m-ZrO<sub>2</sub>, F<sub>O</sub> defect, charge 0, spin 1/2, on the O site with 3 Zr at a mean 2.09 Å, about C1 symmetry, nucleus: Zr with 7 O at 2.06 to 2.29 Å, 5.73 Å from the atom with the most spin | DD-PBE0 on HSE06 geometries (remark: hardly checked against measurements for such a metal; the orbital term is left out, and may be large; the isotropic part lacks core polarization) | ⁹¹Zr dipolar hyperfine term T (A∥ = a<sub>iso</sub> + 2T): 0.46 MHz